Calculated properties

MgSc₃O in Pm3̄m by r²SCAN+rVV10 => volume 17.8 A^3/atom
MgSb₂F₈ in C2/m by r²SCAN+D3(BJ) => volume 14.1 A^3/atom
KMgBO3 in C2/c by PBEsol => enthalpy of formation -2.42 eV atom⁻¹
YAuS2 in R-3m by SCAN+rVV10 => calculated minimum direct energy gap 2.765 eV
CdHgZn₂Se₄ in P4̄2m by HSE06 => crystallographic density D_x 6.056 g/cm³, ⟨d_NN⟩ 2.529 Å, unit-cell parameter a 5.901 Å, c lattice constant 5.981 Å, average of the 4 shortest interatomic distances from the Se site 2.569 Å
CsZnBiBr₆ in P312 by r²SCAN+D3(BJ) (remark: without LO-TO splitting) => top zone-centre optical mode 174 1/cm
Sr₄Li₃AgAs₄ in Imm2 by r2SCAN => incompressibility 46 GPa
beta-MoSi2 in P6222 by HSE06 => calculated minimum direct energy gap 1.117 eV
BiAsSe₂Te in P2₁/m, P = 3 GPa by PET-OMAD-S+D3(BJ) (machine-learned potential) (remark: without LO-TO splitting) => top zone-centre optical mode 207 1/cm
In₂Al₄P₃As₃ in P3m1 by GFN1-xTB (tight binding) (remark: without LO-TO splitting) => top zone-centre optical mode 431 1/cm
Ta₅WCN₅ in P3m1 by SevenNet-0 (machine-learned potential) => Hill-averaged shear modulus G_H 124.5 GPa, Hill-averaged Young's modulus 328.0 GPa, elastic tensor component C11 449.7 GPa, elastic tensor component C12 195.5 GPa, elastic tensor component C13 190.3 GPa, elastic tensor component C33 692.0 GPa
BaSrPb₄Te₆ in C2/m, -2.4% uniaxial deformation along [010] by HISS+SOC (remark: doubtful: the step to a band edge, which was taken from another method's bands, may not hold here) => calculated minimum direct energy gap 1.051 eV
MgCdS2 in P-4m2 by PBEsol => enthalpy of formation -1.02 eV atom⁻¹
BaSr₅SPo₃Te₂ in Cm by PBEsol => volume 36.4 A^3/atom
Sn3Pb2Si3 in P3m1 by PET-OMat-S (machine-learned potential) => elastic tensor component C44 20.98 GPa, Voigt-Reuss-Hill Poisson ratio ν_VRH 0.258, speed of sound (longitudinal, polycrystalline) 3.633 km s⁻¹, v_t (polycrystal) 2.076 km s⁻¹, Debye characteristic temperature from elastic data 217.2 K
Ba₃P₂Se₈ in R3̄m by MN12-SX => calculated E_g 1.67 eV